Computed values

compound; system; method; remark; quadrupole coupling C_Q of ¹⁷O [MHz]
amorphous InGaZnO4; "O atom (bonded to 2 In and 2 Ga; 3.29 Å from the defect) at interstitial H (charge -1; as H on metal; nearest metals Ga at 1.8 Å, In at 2.0 Å, Ga at 2.9 Å, In at 2.9 Å and In at 3.0 Å)"; LAK on r2SCAN geometries; "such values missed their lab check; a learned potential made the glass; usually not the lowest form at this charge"; 1.45